{"formula": "WHCl4⁺ + Cl + 2e⁻ channel in electron ionization of gaseous WHCl5", "xc": "r²SCAN-D4//ωB97X-D3(BJ)", "remark": "not checked against measurements", "0 K thermochemical threshold energy [eV]": 10.38}
{"formula": "low-density a-InGaZnO4 (ρ = 4.75 g/cm³)", "case": "Ga atom (bonded to 4 O; 3.55 Å from the defect) at interstitial H (charge -1; as H on metal; nearest metals Ga at 1.5 Å, Ga at 3.6 Å, Ga at 3.6 Å and Zn at 3.9 Å)", "xc": "DFT-r2SCAN", "remark": "such values missed their lab check; a learned potential made the glass; usually not the lowest form at this charge", "⁷¹Ga C_Q [MHz]": 21.1, "EFG asymmetry parameter η": 0.68}
{"formula": "clean copper (111) surface", "case": "Hf(NO3)4 adsorbed on a full inhibitor layer of acetic acid (bound by AcOH → C2H3O2* + ½ H2; 6.7 per nm²), less one molecule per cell,, 1.48 nm² supercell", "xc": "transition-state theory on rev-vdW-DF2//r²SCAN+rVV10", "remark": "not checked against measurements; with estimated vibrations", "activation energy for molecular desorption from the Arrhenius equation at 250 °C [eV]": 0.51, "log10 of the rate constant for non-dissociative desorption in s⁻¹ at 150 °C": 11.5, "log10 of the rate constant for non-dissociative desorption in s⁻¹ at 250 °C": 12.7}
{"formula": "Σ35 (513)[11-2] symmetric tilt grain boundary in CsCl-type IrAl", "xc": "DFT-r2SCAN", "remark": "not checked against measurements", "grain-boundary energy γGB [J/m²]": 1.61, "area-normalized excess volume [angstrom]": 0.54}
{"formula": "amorphous SiO2 surface with an OH density of 4.1 nm⁻²", "case": "reaction AlMe2(OiPr) → AlC4H10O* + CH3* (AlMe2(OiPr) = isopropoxodimethylaluminium), 1.45 nm² supercell", "xc": "HSE06-D3(BJ)//r²SCAN+rVV10", "remark": "r2SCAN+rVV10 missed its lab check on barriers; one patch of a glass that a learned potential made; the adsorbed and transition states count from slightly different forms of the surface; the slab has a lower form", "barrier height measured from the adsorbed state [eV]": 3.63}
{"formula": "self-trapped holes (a peroxide at charge +2) in amorphous In2O3", "case": "on atoms within a few Å of an O site at the top of the valence band, originally bonded to In at 2.05 Å, In at 2.07 Å, In at 2.08 Å, Fermi level at the conduction band minimum, against the perfect film", "xc": "HISS", "remark": "a learned potential made the glass; not checked against measurements, and a related check on crystals missed; one site in one model; includes a lasting rearrangement of the glass", "defect formation energy E^f[X^q] for q = +2 [eV]": 3.26}
{"formula": "alumina", "sg": "R-3c", "case": "corundum structure, uniaxial compression along [10-10], all other stress components relaxed", "xc": "DFT-r2SCAN", "remark": "past the first instability in r2SCAN", "effective elastic modulus of the slowest sound wave at a compressive strain of 20% [GPa]": -18.0, "effective elastic modulus of the slowest sound wave at a compressive strain of 22% [GPa]": -43.6, "effective elastic modulus of the slowest sound wave at a compressive strain of 25% [GPa]": -87.0}
{"formula": "H-transfer step from adsorbed (CH3)3CNH2 to the Ru(0001) surface, (CH3)3CNH2* → CH3C(CH2)(CH3)NH2* + H*", "xc": "harmonic transition-state theory on r²SCAN+rVV10//rev-vdW-DF2", "remark": "the same calculation in rev-vdW-DF2 missed its lab check on barriers", "decadic logarithm of the forward rate coefficient in s⁻¹ at 200 °C": 7.9, "decadic logarithm of the forward rate coefficient in s⁻¹ at 300 °C": 8.7, "decadic logarithm of the forward rate coefficient in s⁻¹ at 400 °C": 9.3, "log₁₀(k_−1/s⁻¹), reverse step, per site with θ = 1 for each reacting adsorbate, T = 300 °C": 4.9, "log₁₀ of the surface reaction probability per collision from the gas phase at 300 °C": 0.0}
{"formula": "ferroelectric orthorhombic hafnium oxide", "case": "nitrogen–silicon complex (N_O–Si_Hf), global-minimum configuration found for each charge state", "xc": "DFT-r2SCAN", "remark": "not checked against measurements", "(3+/1+) transition level above the valence band [eV]": 1.30, "∂(ε(+3/+1) − E_VBM)/∂P [meV/GPa]": 12, "d[EC − ε(+3/+1)]/dP [meV/GPa]": -1}
{"formula": "CH3N(CH)CH2* → CH3NCH2* + CH* on Al-terminated RuAl(100)", "xc": "r²SCAN+rVV10//rev-vdW-DF2", "remark": "the same calculation in rev-vdW-DF2 missed its lab check", "energy barrier for the surface reaction from the adsorbed initial state [eV]": 1.13}
{"formula": "lone titanium adatom on suspended monolayer 1H-MoS2 with one oxygen dopant replacing an S atom of the upper face", "case": "adsorption minimum, atom coming from beneath the sheet", "xc": "r²SCAN+rVV10", "Bader charge of Ti [e]": 1.24, "site-projected moment of Ti (Hirshfeld scheme) [Bohr magnetons]": 2.02, "total magnetisation [Bohr magnetons]": 4, "shortest Ti–S interatomic distance [angstrom]": 2.33, "shortest Ti–Mo interatomic distance [angstrom]": 2.99}
{"formula": "non-crystalline AlF3", "case": "reaction Al* + 3 F* + 2 HI(g) → Al vacancy + AlFI2(g) + 2 HF(g) at a top Al atom (originally bonded to 5 F), 1.39 nm² surface cell", "xc": "RPBE//r²SCAN+rVV10", "remark": "r2SCAN+rVV10 missed its lab check on which materials etch; one site of one small amorphous model", "ΔE_rxn per atom removed (overall reaction) [eV]": 2.98}